First-principles data

DFT (r2SCAN) predicts that NdMg12 [I4/mmm] has a shear modulus of 31.6 GPa, a Young's modulus of 75.3 GPa, a Poisson ratio of 0.19, a density of 2.33 g/cm³, a hydrostatic bulk modulus of 40.8 GPa and a universal anisotropy index of 0.16.